Simulation summary

Q: What does DFT (PBEsol) give for the (11-20) surface of Ga₃Al₂N₂As₃ (#160) (5.5-Å-thick slab)?
A: The γ_surf is 0.52 J/m².

Q: What does EAM (force field) give for Ti₄Cu₉Ag₃ (#221)?
A: The cell volume per atom is 14.6 Å^3/atom.

Task: estimate the BLYP result for Y₆NiSn₂ (#189).
Answer: mean density of states in a window of roughly ±0.4 eV centred on EF 1.242 states/eV per atom

Q: What does DFT (PBEsol) give for Fe(Co) (next to 9 Co and 3 Ni) in Co₃PdNi (#160) (doped with 4.76% iron)?
A: The cell length a is 2.542 Å, the unit-cell parameter c is 30.65 Å, the avg. dopant–NN distance (12 neighbors) is 2.511 Å and the per-atom volume change ΔV/V0 is 0.160 %.